{"compound": "low-density amorphous InGaZnO4 (4.75 g/cm³)", "system": "O atom (bonded to 2 In and 2 Zn; 3.55 Å from the defect) at an O vacancy (charge +2; the missing O was bonded to 1 In, 1 Ga and 1 Zn; nearest metals Zn at 2.3 Å, In at 3.3 Å, Ga at 3.3 Å and In at 3.6 Å)", "method": "r²SCAN", "remark": "not checked against measurements; a learned potential made the glass; without the cell's charged background, about 0.2 eV higher per unit of positive charge; with the core hole its sign may differ", "initial-state O 1s core-level shift (CLS) from the mean O binding energy in the defect-free film [eV]": 0.49, "initial-state ΔBE(O 1s) vs. the same atom without the defect [eV]": 0.21}